Computed values

Compound; Method; Shortest bond from adsorbate C to surface Al [Å]; Longest C-C bond length within the adsorbate [Å]
cyclo[CH2CHCHCHCHCHCHCH] adsorbed on Al/Cu-terminated η2-CuAl(001) (axes b < c < a); rev-vdW-DF2; 2.06; 1.53